Calculated properties

Crystal, System, Theory, Remark, Result
gaseous SOI2, name: diiodooxosulfur, G0W0@ωB97X-D3(BJ)//ωB97X-D3(BJ), -, "ionization energy of occupied level 1, counted from the highest, degenerate levels grouped 9.8 eV; ionization energy of occupied level 2, counted from the highest, degenerate levels grouped 9.9 eV; ionization energy of occupied level 3, counted from the highest, degenerate levels grouped 10.2 eV; ionization energy of occupied level 4, counted from the highest, degenerate levels grouped 10.7 eV; ionization energy of occupied level 5, counted from the highest, degenerate levels grouped 11.4 eV; ionization energy of occupied level 6, counted from the highest, degenerate levels grouped 11.4 eV"
gaseous CuCp(OH2), name: aqua(cyclopentadienyl)copper, G0W0@ωB97X-D3(BJ)//ωB97X-D3(BJ), not checked against measurements, "ionization energy of occupied level 1, counted from the highest, degenerate levels grouped 7.0 eV; ionization energy of occupied level 2, counted from the highest, degenerate levels grouped 8.6 eV; ionization energy of occupied level 3, counted from the highest, degenerate levels grouped 9.0 eV; ionization energy of occupied level 4, counted from the highest, degenerate levels grouped 9.6 eV; ionization energy of occupied level 5, counted from the highest, degenerate levels grouped 12.2 eV; ionization energy of occupied level 6, counted from the highest, degenerate levels grouped 12.4 eV"
gaseous SnCp(OH), name: (cyclopentadienyl)(hydroxo)tin, G0W0@ωB97X-D3(BJ)//ωB97X-D3(BJ), -, "ionization energy of occupied level 1, counted from the highest, degenerate levels grouped 8.7 eV"
gaseous TeO2F, name: fluorodioxotellurium, G0W0@ωB97X-D3(BJ)//ωB97X-D3(BJ), not checked against measurements, "ionization energy of occupied level 1, counted from the highest, degenerate levels grouped 11.3 eV; ionization energy of occupied level 2, counted from the highest, degenerate levels grouped 11.8 eV; ionization energy of occupied level 3, counted from the highest, degenerate levels grouped 12.9 eV; ionization energy of occupied level 4, counted from the highest, degenerate levels grouped 13.2 eV; ionization energy of occupied level 5, counted from the highest, degenerate levels grouped 13.9 eV; ionization energy of occupied level 6, counted from the highest, degenerate levels grouped 14.3 eV"
gaseous SOF4, name: thionyl tetrafluoride, G0W0@ωB97X-D3(BJ)//ωB97X-D3(BJ), -, "ionization energy of occupied level 1, counted from the highest, degenerate levels grouped 13.6 eV; ionization energy of occupied level 2, counted from the highest, degenerate levels grouped 14.8 eV; ionization energy of occupied level 3, counted from the highest, degenerate levels grouped 15.8 eV; ionization energy of occupied level 4, counted from the highest, degenerate levels grouped 16.4 eV; ionization energy of occupied level 5, counted from the highest, degenerate levels grouped 16.9 eV; ionization energy of occupied level 6, counted from the highest, degenerate levels grouped 18.4 eV"
gaseous MnO(OH), name: hydroxooxomanganese, G0W0@ωB97X-D3(BJ)//ωB97X-D3(BJ), not checked against measurements; spin-contaminated, "ionization energy of occupied level 1, counted from the highest, degenerate levels grouped 10.1 eV; ionization energy of occupied level 2, counted from the highest, degenerate levels grouped 10.5 eV; ionization energy of occupied level 3, counted from the highest, degenerate levels grouped 10.9 eV; ionization energy of occupied level 4, counted from the highest, degenerate levels grouped 11.6 eV; ionization energy of occupied level 5, counted from the highest, degenerate levels grouped 11.9 eV; ionization energy of occupied level 6, counted from the highest, degenerate levels grouped 12.8 eV"
gaseous PbBr2, name: lead dibromide, G0W0@ωB97X-D3(BJ)//ωB97X-D3(BJ), -, "ionization energy of occupied level 1, counted from the highest, degenerate levels grouped 9.8 eV"
gaseous OiPr, name: isopropoxyl radical, G0W0@ωB97X-D3(BJ)//ωB97X-D3(BJ), not checked against measurements, "ionization energy of occupied level 1, counted from the highest, degenerate levels grouped 10.4 eV; ionization energy of occupied level 2, counted from the highest, degenerate levels grouped 11.0 eV; ionization energy of occupied level 3, counted from the highest, degenerate levels grouped 11.7 eV; ionization energy of occupied level 4, counted from the highest, degenerate levels grouped 13.0 eV; ionization energy of occupied level 5, counted from the highest, degenerate levels grouped 13.5 eV; ionization energy of occupied level 6, counted from the highest, degenerate levels grouped 13.7 eV"
gaseous 1-C4F8, name: octafluoro-1-butene, G0W0@ωB97X-D3(BJ)//ωB97X-D3(BJ), -, "ionization energy of occupied level 1, counted from the highest, degenerate levels grouped 11.0 eV; ionization energy of occupied level 2, counted from the highest, degenerate levels grouped 13.8 eV; ionization energy of occupied level 3, counted from the highest, degenerate levels grouped 15.5 eV; ionization energy of occupied level 4, counted from the highest, degenerate levels grouped 16.0 eV; ionization energy of occupied level 5, counted from the highest, degenerate levels grouped 16.4 eV; ionization energy of occupied level 6, counted from the highest, degenerate levels grouped 16.9 eV"
gaseous Rh(CO)(PH3), name: carbonyl(phosphine)rhodium, G0W0@ωB97X-D3(BJ)//ωB97X-D3(BJ), not checked against measurements, "ionization energy of occupied level 1, counted from the highest, degenerate levels grouped 7.0 eV; ionization energy of occupied level 2, counted from the highest, degenerate levels grouped 7.6 eV; ionization energy of occupied level 3, counted from the highest, degenerate levels grouped 8.2 eV; ionization energy of occupied level 4, counted from the highest, degenerate levels grouped 8.4 eV; ionization energy of occupied level 5, counted from the highest, degenerate levels grouped 8.7 eV; ionization energy of occupied level 6, counted from the highest, degenerate levels grouped 9.0 eV"
gaseous Al(OMe)3, name: trimethoxoaluminium, G0W0@ωB97X-D3(BJ)//ωB97X-D3(BJ), -, "ionization energy of occupied level 1, counted from the highest, degenerate levels grouped 10.7 eV"
gaseous BFBr2, name: dibromofluoroborane, G0W0@ωB97X-D3(BJ)//ωB97X-D3(BJ), -, "ionization energy of occupied level 1, counted from the highest, degenerate levels grouped 11.1 eV; ionization energy of occupied level 2, counted from the highest, degenerate levels grouped 11.4 eV; ionization energy of occupied level 3, counted from the highest, degenerate levels grouped 12.1 eV; ionization energy of occupied level 4, counted from the highest, degenerate levels grouped 12.4 eV; ionization energy of occupied level 5, counted from the highest, degenerate levels grouped 13.3 eV; ionization energy of occupied level 6, counted from the highest, degenerate levels grouped 16.0 eV"
gaseous MoO2H(iPr-amd), "name: (N,N'-diisopropylacetamidinato)hydridodioxomolybdenum", G0W0@ωB97X-D3(BJ)//ωB97X-D3(BJ), not checked against measurements, "ionization energy of occupied level 1, counted from the highest, degenerate levels grouped 8.7 eV; ionization energy of occupied level 2, counted from the highest, degenerate levels grouped 10.0 eV; ionization energy of occupied level 3, counted from the highest, degenerate levels grouped 10.4 eV; ionization energy of occupied level 4, counted from the highest, degenerate levels grouped 11.0 eV; ionization energy of occupied level 5, counted from the highest, degenerate levels grouped 11.6 eV; ionization energy of occupied level 6, counted from the highest, degenerate levels grouped 11.9 eV"
gaseous MoO2Cl(NEtMe), name: chloro(ethylmethylamido)dioxomolybdenum, G0W0@ωB97X-D3(BJ)//ωB97X-D3(BJ), not checked against measurements, "ionization energy of occupied level 1, counted from the highest, degenerate levels grouped 9.8 eV; ionization energy of occupied level 2, counted from the highest, degenerate levels grouped 11.2 eV; ionization energy of occupied level 3, counted from the highest, degenerate levels grouped 11.6 eV; ionization energy of occupied level 4, counted from the highest, degenerate levels grouped 11.8 eV; ionization energy of occupied level 5, counted from the highest, degenerate levels grouped 12.7 eV; ionization energy of occupied level 6, counted from the highest, degenerate levels grouped 13.3 eV"
gaseous Zn(SiH3), name: (silyl)zinc, G0W0@ωB97X-D3(BJ)//ωB97X-D3(BJ), not checked against measurements, "ionization energy of occupied level 1, counted from the highest, degenerate levels grouped 7.1 eV; ionization energy of occupied level 2, counted from the highest, degenerate levels grouped 10.1 eV; ionization energy of occupied level 3, counted from the highest, degenerate levels grouped 11.0 eV; ionization energy of occupied level 4, counted from the highest, degenerate levels grouped 12.4 eV; ionization energy of occupied level 5, counted from the highest, degenerate levels grouped 16.8 eV; ionization energy of occupied level 6, counted from the highest, degenerate levels grouped 17.0 eV"
gaseous Zn(OMe), name: methoxozinc, G0W0@ωB97X-D3(BJ)//ωB97X-D3(BJ), not checked against measurements, "ionization energy of occupied level 1, counted from the highest, degenerate levels grouped 8.5 eV; ionization energy of occupied level 2, counted from the highest, degenerate levels grouped 9.8 eV; ionization energy of occupied level 3, counted from the highest, degenerate levels grouped 10.0 eV; ionization energy of occupied level 4, counted from the highest, degenerate levels grouped 10.6 eV; ionization energy of occupied level 5, counted from the highest, degenerate levels grouped 14.0 eV; ionization energy of occupied level 6, counted from the highest, degenerate levels grouped 14.9 eV"
gaseous ZnS, name: zinc monosulfide, G0W0@ωB97X-D3(BJ)//ωB97X-D3(BJ), -, "ionization energy of occupied level 1, counted from the highest, degenerate levels grouped 8.6 eV"
gaseous Mo(NtBu)2Br2, name: dibromobis(tert-butylimido)molybdenum, G0W0@ωB97X-D3(BJ)//ωB97X-D3(BJ), not checked against measurements, "ionization energy of occupied level 1, counted from the highest, degenerate levels grouped 9.1 eV; ionization energy of occupied level 2, counted from the highest, degenerate levels grouped 9.4 eV; ionization energy of occupied level 3, counted from the highest, degenerate levels grouped 9.6 eV; ionization energy of occupied level 4, counted from the highest, degenerate levels grouped 10.4 eV; ionization energy of occupied level 5, counted from the highest, degenerate levels grouped 10.7 eV; ionization energy of occupied level 6, counted from the highest, degenerate levels grouped 11.4 eV"
gaseous CoF4, name: cobalt tetrafluoride, G0W0@ωB97X-D3(BJ)//ωB97X-D3(BJ), not checked against measurements, "ionization energy of occupied level 1, counted from the highest, degenerate levels grouped 14.8 eV; ionization energy of occupied level 2, counted from the highest, degenerate levels grouped 15.0 eV; ionization energy of occupied level 3, counted from the highest, degenerate levels grouped 15.8 eV; ionization energy of occupied level 4, counted from the highest, degenerate levels grouped 15.9 eV; ionization energy of occupied level 5, counted from the highest, degenerate levels grouped 16.1 eV; ionization energy of occupied level 6, counted from the highest, degenerate levels grouped 16.6 eV"
gaseous MgH(OMe), name: hydrido(methoxo)magnesium, G0W0@ωB97X-D3(BJ)//ωB97X-D3(BJ), -, "ionization energy of occupied level 1, counted from the highest, degenerate levels grouped 9.9 eV"
gaseous MoH2Cl, name: chlorodihydridomolybdenum, G0W0@ωB97X-D3(BJ)//ωB97X-D3(BJ), not checked against measurements, "ionization energy of occupied level 1, counted from the highest, degenerate levels grouped 9.1 eV; ionization energy of occupied level 2, counted from the highest, degenerate levels grouped 9.4 eV; ionization energy of occupied level 3, counted from the highest, degenerate levels grouped 11.3 eV; ionization energy of occupied level 4, counted from the highest, degenerate levels grouped 11.6 eV; ionization energy of occupied level 5, counted from the highest, degenerate levels grouped 11.7 eV; ionization energy of occupied level 6, counted from the highest, degenerate levels grouped 11.9 eV"
gaseous RhCp(CO)(py), name: carbonyl(cyclopentadienyl)(pyridine)rhodium, G0W0@ωB97X-D3(BJ)//ωB97X-D3(BJ), not checked against measurements, "ionization energy of occupied level 1, counted from the highest, degenerate levels grouped 6.1 eV; ionization energy of occupied level 2, counted from the highest, degenerate levels grouped 7.0 eV; ionization energy of occupied level 3, counted from the highest, degenerate levels grouped 7.8 eV; ionization energy of occupied level 4, counted from the highest, degenerate levels grouped 8.5 eV; ionization energy of occupied level 5, counted from the highest, degenerate levels grouped 8.7 eV; ionization energy of occupied level 6, counted from the highest, degenerate levels grouped 9.5 eV"
gaseous SiH3(SH), name: (sulfanyl)silane, G0W0@ωB97X-D3(BJ)//ωB97X-D3(BJ), -, "ionization energy of occupied level 1, counted from the highest, degenerate levels grouped 10.1 eV; ionization energy of occupied level 2, counted from the highest, degenerate levels grouped 12.0 eV; ionization energy of occupied level 3, counted from the highest, degenerate levels grouped 12.9 eV; ionization energy of occupied level 4, counted from the highest, degenerate levels grouped 13.2 eV; ionization energy of occupied level 5, counted from the highest, degenerate levels grouped 14.7 eV; ionization energy of occupied level 6, counted from the highest, degenerate levels grouped 18.2 eV"
gaseous Sn(OH)(OiPr), name: hydroxo(isopropoxo)tin, G0W0@ωB97X-D3(BJ)//ωB97X-D3(BJ), -, "ionization energy of occupied level 1, counted from the highest, degenerate levels grouped 9.6 eV"